Computed values

Crystal; Case; Theory; Remark; Result
Mo(C6H6) on O/Mo(110) at an O precoverage of 8.0 atoms/nm²; 1.12 nm² cell; optB88-vdW//rev-vdW-DF2; "the same calculation in rev-vdW-DF2 missed its lab check on clean surfaces; it binds differently on the clean surface"; adsorption energy relative to that on the clean surface (positive = destabilized) 0.66 eV
free-standing (101) slab of polar orthorhombic (Pca21) ZrO2 with 7 cation layers; polar axis c, bare; one-shot HSE06 on r2SCAN+rVV10 orbitals and geometries; "not checked against measurements; it may have no barrier to the lower form; only metastable; the k-mesh can miss a band edge"; "ionization potential of the positively poled surface 5.89 eV; IP on the negative side of the polarization 7.32 eV; EA of the positively polarized surface 1.89 eV; P− surface electron affinity 3.31 eV; calculated band gap E_g (counting any surface states) 4.01 eV"